DFT results

With r²SCAN+D3(BJ), we obtain for trigonal Hf2Sn3Se10 (P-3m1) a CBM effective mass of 0.40 m_0.

With HSE06+D3(BJ), we obtain for triclinic C10H24Cu2N4O8 (P-1) (at p = 2 GPa) (remark: not the ground state; doubtful) a CBM effective mass of 4.90 m_0.

Calculations on orthorhombic ordered Mg0.2Hg0.2Zn0.6Se (Imm2) with DFT-PBEsol yield a CBM effective mass of 0.08 m_0.

When unstrained SnS (Pnma) is measured, the electron mass is 0.45 m_e (density-of-states, approximate). With LAK, we obtain for α-tin monosulfide (Pnma) ((001) in-plane biaxial strain of +1.6%) (remark: doubtful) a CBM effective mass of 0.28 m_0.

With rev-vdW-DF2, we obtain for monoclinic Bi2SSe2 (C2/m) (at p = 0.5 GPa) a CBM effective mass of 0.17 m_0.

Calculations on monoclinic Ga2Al4P5As (Cm) ((001) in-plane biaxial strain of +2%) with DFT-PBEsol yield a CBM effective mass of 0.36 m_0.

With MS-PBEl, we obtain for cubic GeHfO3 (Pm-3m) (at p = 6 GPa) a CBM effective mass of 0.28 m_0.

Calculations on monoclinic ScB3N4 (Cm) with HLE17 (remark: doubtful) yield a CBM effective mass of 0.84 m_0.